GGA-PBEsol predicts that scandium indium nitride (ScInN2) [P4/mmm] (+2.25% shear deformation between [100] and [001]) has a mean distance to the nearest neighbour of 2.277 Å, a shortest distance from N to its first shell of neighbours of 2.277 Å and a longest distance from N to its first shell of neighbours of 2.304 Å.
GGA-PBEsol gives vanadium niobium silicide (VNbSi2) [Pmmm] (cell parameters taken from ZrNbSi2) a mean distance to the nearest neighbour of 2.657 Å and a mean distance from the V site to its 12 nearest neighbours of 2.882 Å.